Calculated properties

rhombohedral SrBa₂TeO₆ in R3̄, lanthanum dopant on a barium site
functional: r2SCAN with HSE06 band edges
N_unpaired (q = +1): 0.00
N_unpaired (q = 0): 1
N_unpaired (q = -1): 0.00

monoclinic Li₂O₂ in C2/m, missing lithium atom
functional: r2SCAN with HSE06 band edges
remark: further charges may be stable
N_unpaired (q = 0): 1
N_unpaired (q = -1): 0.00

orthorhombic PbNa₂I₄ in Cmmm, lithium dopant on a lead site
functional: r2SCAN+rVV10 with HSE06 band edges
remark: further charges may be stable
N_unpaired (q = 0): 1
N_unpaired (q = -1): 0.00

CuAuIn2S4 in Fmm2, Sn on In's site
functional: r2SCAN with HSE06 band edges
N_unpaired (q = +1): 0.00
N_unpaired (q = 0): 1
N_unpaired (q = -1): 0.00

tetragonal ZnAg₂SiTe₄ in I4̄, silver-on-zinc antisite defect
functional: r2SCAN+rVV10 with HSE06 band edges
N_unpaired (q = 0): 1
N_unpaired (q = -1): 0.00

triclinic In₂O₅P in P1̄, hydrogen interstitial
functional: r2SCAN with HSE06 band edges
remark: further charges may be stable
N_unpaired (q = +1): 0.00
N_unpaired (q = 0): 1

CaGe2O5 in Pbam, interstitial Ca
functional: r2SCAN with HSE06 band edges
remark: further charges may be stable
N_unpaired (q = +2): 0.00
N_unpaired (q = +1): 1

tetragonal Zn₂K₃F₇ in I4/mmm, oxygen dopant on a fluorine site, Wyckoff position 8g (0, 0.5, 0.09)
functional: r2SCAN with HSE06 band edges
N_unpaired (q = +1): 2
N_unpaired (q = 0): 1
N_unpaired (q = -1): 0.00

Y2OS2 in P21/c, S vacancy, site 4e at 0.42 0.22 0.47
functional: r2SCAN with HSE06 band edges
remark: further charges may be stable
N_unpaired (q = +2): 0.00
N_unpaired (q = +1): 1
N_unpaired (q = 0): 0.00

tetragonal TiBaO₃, nickel dopant on a barium site
functional: r2SCAN with HSE06 band edges
remark: further charges may be stable; By its imaginary polar vibration the perfect crystal would distort at 0 K, and these numbers are for the undistorted form
N_unpaired (q = +2): 2
N_unpaired (q = +1): 1
N_unpaired (q = -1): 1

monoclinic ZnSiAsP in Cc, missing arsenic atom
functional: r2SCAN with HSE06 band edges
N_unpaired (q = +1): 0.00
N_unpaired (q = 0): 1
N_unpaired (q = -1): 0.00

tetragonal Sn₂CdBeAs₄ in I4̄, missing cadmium atom
functional: r2SCAN+rVV10 with HSE06 band edges
remark: further charges may be stable
N_unpaired (q = +1): 1
N_unpaired (q = 0): 0.00
N_unpaired (q = -2): 0.00

monoclinic Ga₂S₃ in Cc, chromium dopant on a gallium site, Wyckoff site 4a, x = 0.16, y = 0.4, z = 0.49
functional: r2SCAN with HSE06 band edges
N_unpaired (q = +1): 2
N_unpaired (q = 0): 3
N_unpaired (q = -1): 4
N_unpaired (q = -2): 5

orthorhombic Pt₃Ta₂Se₈ in Pbam, europium dopant on a platinum site, Wyckoff site 2a, x = 0, y = 0, z = 0
functional: r2SCAN with HSE06 band edges
N_unpaired (q = +1): 6
N_unpaired (q = 0): 7

rhombohedral CaBa₂C₆O₆N₆ in R3̄, missing calcium atom
functional: r2SCAN with HSE06 band edges
remark: further charges may be stable
N_unpaired (q = -1): 1
N_unpaired (q = -2): 0.00

triclinic ordered Hf₀.₂₅Ti₀.₇₅O₂ in P1̄, hydrogen interstitial
functional: r2SCAN with HSE06 band edges
N_unpaired (q = +1): 0.00
N_unpaired (q = 0): 1
N_unpaired (q = -1): 0.00